Simulation summary

vdW-DF2 run on adsorbed MoF6 on clean RuO2(110), coverage 0.85 per nm², reacted: split into MoOF4 (with O from the surface, on Ru) and 2 × F (on Ru), 2 Mo-F bonds opened (remark: the same calculation in r2SCAN+rVV10 missed its lab check; other products may be lower) finished: reactive adsorption energy from the gas (negative if exothermic) = -2.17 eV
transition-state theory on r²SCAN+rVV10 run on fluorinated α-Al2O3 (0001) surface with an F coverage of 10.2 nm⁻², ligand transfer F* + TiCl4 → Cl* + TiFCl3, which hands Cl to a top Al atom (originally bonded to 2 O and 2 F), 1.37 nm² supercell (remark: this method missed its lab check on barriers; a higher saddle may lie on the way; a lower path may exist; the products lie above the transition state; the starting site has a lower form) finished: log10 of the rate constant of crossing the barrier in s⁻¹ (from the adsorbed state, 150 °C) = 11.8, log10 of the rate constant of crossing the barrier in s⁻¹ (from the adsorbed state, 250 °C) = 12.0, log10 of the rate constant of crossing the barrier in s⁻¹ (from the adsorbed state, 350 °C) = 12.1
r²SCAN+rVV10 run on wurtzite GaN with Zn on 16.7% of the cation sites and Si on 16.7% of the cation sites, stress-free, one quasi-random Ga32Zn8Si8N48 cell, uniform polarization reversal through the layered hexagonal structure (remark: this method missed its lab check; real films switch at far lower fields) finished: intrinsic coercive field from the path's steepest slope (forward) = 44.0 MV/cm, intrinsic coercive field from the path's steepest slope (backward) = 45.2 MV/cm
GGA-PBEsol run on ZB ZnO containing 33.3% magnesium (cation basis), no applied stress, one SQS realization with cell contents Zn32Mg16O48 (remark: not checked against measurements) finished: lattice constant a = 4.553 Å
harmonic transition-state theory on rev-vdW-DF2 run on the reaction Ti(N(CH3)2)Cl* → TiCl* + N(CH3)2* on Al-terminated γ-TiAl(110) (remark: this method missed its lab check on barriers) finished: log10 of the forward rate constant in s⁻¹ (200 °C) = 0.8, log10 of the forward rate constant in s⁻¹ (300 °C) = 2.8, log10 of the forward rate constant in s⁻¹ (400 °C) = 4.2, log10 of the backward rate constant in s⁻¹ (300 °C, per site at unit coverages) = 9.0
transition-state theory on ωB97M-V//r²SCAN+rVV10 run on a-HfO2 with an OH site density of 6.7 sites/nm², reaction [C4H9O3P]H* + Hf(NEtMe)4 → [C4H9O3P]Hf(NEtMe)3* + HNEtMe (Hf(NEtMe)4 = tetrakis(ethylmethylamido)hafnium) at a full inhibitor layer of butylphosphonic acid (bound by BuPO3H2 + OH* → PC4H10O3* + H2O; 3.3 per nm²), less one molecule per cell,, 1.19 nm² periodic slab, gas held at 10 Pa (remark: not checked against measurements; an unconfirmed saddle; one patch of a glass that a learned potential made; other bonds change too; the separated products may be too high; with estimated vibrations) finished: log10 of the net rate per site in s⁻¹, ignoring competing reactions (150 °C) = 2.7, log10 of the net rate per site in s⁻¹, ignoring competing reactions (250 °C) = 1.7, log10 of the net rate per site in s⁻¹, ignoring competing reactions (350 °C) = 0.6
HISS + one-dimensional multiphonon theory with HSE06 coupling run on beta-N4Si3 (P63/m), substitutional Nb on the Si site, spin magnetic moments of 0 and 1 μB in charge states +1 and 0, respectively (remark: other routes probably dominate; such values missed their lab check badly, and real capture can be far faster) finished: direct multiphonon capture cross-section at 300 K (hole capture at charge 0) = 2.1e-24 cm²
B2GP-PLYP-D3(BJ)//ωB97X-D3(BJ) run on gaseous IrCp(thf), name: (cyclopentadienyl)(tetrahydrofuran)iridium (remark: not checked against measurements; a ground state's spin is unsure) finished: vertical ionization energy = 5.43 eV, adiabatic ionization energy = 5.17 eV, adiabatic electron affinity (the anion is in loosely held pieces) = 0.17 eV, anion vertical detachment energy (the anion is in loosely held pieces) = 1.49 eV